DFT results

O vacancy with added 2 H near the interface of SiO2 on 4H-SiC(11-20), 0.6 Å into the a-SiO2 from interface 1; TASK (remark: one site in one model; one charge is only metastable; the same calculation in HSE06 missed its lab check); E(-1/-2) − EV in terms of the 4H-SiC valence band edge 3.08 eV